compound, symmetry, functional, remark, ΔH_mix relative to Cu2SiSe3 (Cc) and Cu2SiTe3 (Cc) [meV atom⁻¹]
Cu4Si2TeSe5, P1, DFT (LDA), doubtful: it includes the strain energy of another functional's geometry, 15.03
Cu4Si2Te5Se, P1, revPBE0, doubtful: it includes the strain energy of another functional's geometry, 21.54
Cu4Si2Te3Se3, P1, revPBE0, doubtful: it includes the strain energy of another functional's geometry, 16.48